{"compound": "orthorhombic PtSnTe", "space_group": "Pca2_1", "method": "HSE06 + spin-orbit coupling", "undoped electrical conductivity over relaxation time at room temperature [×10¹⁸ per Ω m s]": 0.073, "undoped electrical conductivity over relaxation time at 600 K [×10¹⁸ per Ω m s]": 1.2, "undoped electrical conductivity over relaxation time at 900 K [×10¹⁸ per Ω m s]": 3.8}